| Crystal | Space group | System | Method | Remark | Surface energy per unit area [J m⁻²] |
|---|---|---|---|---|---|
| Rb₂NbF₂Br₄ (110) surface | C2/m, monoclinic | film 5.9 angstroms in thickness | PBEsol | - | 0.06 |
| Pt5Al | P4/mmm | (101) surface, 10.8 Å film | MACE-MPA-0 (machine-learned potential) | - | 1.75 |
| Ba₂Pd₆CuP (112̄0) surface | R3̄m, rhombohedral | film 6.8 angstroms in thickness | HSEsol | doubtful: it includes the strain energy of another functional's geometry | 0.87 |
| ZrPdSn (112̄0) surface | P6₃/mmc, hexagonal | film 9.3 angstroms in thickness | SevenNet-0 (machine-learned potential) | - | 1.24 |
| CoNi₂Al₂ (001) surface | I4/mmm, tetragonal | film 14.4 angstroms in thickness | r2SCAN | - | 2.48 |
| Ca₄YSe₅ (110) surface | I4/m, tetragonal | film 13.0 angstroms in thickness | HSE06 | doubtful: it includes the strain energy of another functional's geometry | 0.64 |
| Y₂PdGa (110) surface | P4/mmm, tetragonal | film 9.9 angstroms in thickness | HISS | doubtful: it includes the strain energy of another functional's geometry | 1.12 |
| PtAuAg2 | C2/m | (010) surface, 4.2 Å film | r2SCAN | - | 1.35 |
| Sr2Ag3In6 | P-62m | (10-10) surface, 7.3 Å film | PET-MAD-S 1.6 (machine-learned potential) | - | 0.79 |
| SrAg₂GaGe (100) surface | I4mm, tetragonal | film 6.7 angstroms in thickness | PBEsol | - | 0.97 |
| SnPtO4 | Cmmm | (100) surface, 6.5 Å film | HSEsol | doubtful: it includes the strain energy of another functional's geometry | 1.60 |
| GaAlNP (112̄0) surface | P3m1, trigonal | film 3.5 angstroms in thickness | PBEsol+D3(BJ) | doubtful: it includes the strain energy of another functional's geometry | 0.83 |
| HgZnSe₂ (110) surface | I4̄2d, tetragonal | film 6.3 angstroms in thickness | HSE06 | - | 0.28 |
| WPtAu (100) surface | P4/nmm, tetragonal | film 6.9 angstroms in thickness | TM | doubtful: it includes the strain energy of another functional's geometry | 2.70 |
| La3RuSn | P21/m | (010) surface, 7.2 Å film | HISS | doubtful: it includes the strain energy of another functional's geometry | 0.92 |
| CoGa₂ (001) surface | Cmcm, orthorhombic | film 12.1 angstroms in thickness | PBEsol | - | 1.61 |